Simulation summary

Calculations on NiTiTeO6 [No. 163] with HSE06 (remark: without scattering by spins) yield an aa component of the lattice thermal conductivity tensor at 300 K (phonon Boltzmann equation, DFT-HSE06) of 6.40 W/m-K, a lattice contribution to the thermal conductivity along b at 300 K (Boltzmann transport, HSE06 hybrid functional) of 6.40 W/m-K, a HSE06 κph(300 K) along the crystallographic c axis from the Peierls–Boltzmann equation of 5.12 W/m-K, an average lattice thermal conductivity without isotope scattering at 300 K from the Boltzmann transport equation using HSE06 of 6.04 W/m-K and a κph at 300 K along the most thermally conductive direction, from the BTE at the HSE06 level of 6.40 W/m-K.